DFT results

Task: estimate the r²SCAN result for chromium tantalum oxide (Cr₃Ta₇O₁₉) (Pm).
Answer: lead of the lowest order, collinear or not, over parallel spins 204 meV per magnetic atom